Calculated properties

crystal & case & functional & activation barrier with respect to the separately adsorbed reactants [eV] \\
\hline
the reaction cymene* + O* → cyclo[C(CH(CH2)(CH3))CHCHC(CH3)CHCH]* + OH* on Ru(10-15) & cymene: p-cymene & RPBE//rev-vdW-DF2 & 1.78 \\